Simulation summary

1. c-In$_{2}$O$_{3}$, complex formed by In-site Zn and O-site N (ZnIn–NO), charge -1, spin 1/2, on the In site with 6 O at a mean 2.19 Å, about C1 symmetry, nucleus: In with 5 O at 2.15 to 2.28 Å and 1 N at 2.16 Å, 2.16 Å from the atom with the most spin: PBEsol on HSE06 geometries quadrupole coupling eQVzz/h of ¹¹⁵In -116 MHz, net spin on the atom (in its Voronoi cell) -0.004 electrons